Computed values

r²SCAN+rVV10 predicts that MgRu2Zr in Fm-3m, No. 225 has an enthalpy of formation of -0.3 eV per atom.
r2SCAN gives Be2H2Ni5 in I4/mmm, No. 139 an enthalpy of formation of -0.2 eV per atom.